Calculated properties

With GGA-PBEsol, we obtain for the band of the bend of OH bonded to Si (mixed with the Si-O stretch of OH bonded to Si; motion of the slab's own bonds; the lower in wavenumber of 2 such; one mode per cell) at the reacting site before the step O-SiMe3* + BCl3 → O-BCl2* + SiMe3Cl (earlier: SiMe3(NMe2) binds at O-H and loses NMe2 as HNMe2) on hydroxylated α-cristobalite SiO2(101) (single silanols, 4.9 OH/nm²) (1.6 nm² per periodic cell) (remark: such values missed their lab check in r2SCAN+rVV10) a band position (harmonic approximation) of 873 cm-1.